Simulation summary

In3Hg2Li3SeS7 [P1, #1] was studied in PBEsol, where its longitudinal wave velocity of the polycrystalline aggregate equals 3.662 km s⁻¹, its transverse wave speed cT in a polycrystalline solid equals 1.809 km s⁻¹ and its elastic Debye temperature θD equals 211.0 K.